Simulation summary

I atom elimination from CoI(CO) upon gas-phase electron capture to leave the Co(CO)⁻ anion; B2GP-PLYP-D3(BJ)//ωB97X-D3(BJ) (remark: not checked against measurements); 0 K thermochemical threshold energy: 2.93 eV